First-principles data

* AgF2 (I4/mcm): r2SCAN crystallographic density Dx 5.84 g/cm3, formation energy ΔEcp relative to the most competing phases 23 meV/atom, E_coh 2.85 eV per atom; vs observed: AgF2 (Pbca): density = 5.942 g/cm³ (293 K)
* BC3U3 (P4/nmm): PBE crystallographic density Dx 13.25 g/cm3, formation energy ΔEcp relative to the most competing phases 10 meV/atom, E_coh 7.21 eV per atom, total DOS at the Fermi energy 1.41 per eV per atom
* GeSe3Ti (P-1): r²SCAN+rVV10 crystallographic density Dx 5.15 g/cm3, E_coh 4.22 eV per atom
* BaInLiSb2 (P2/m), spin-paired calculation: r2SCAN crystallographic density Dx 5.17 g/cm3, E_coh 3.06 eV per atom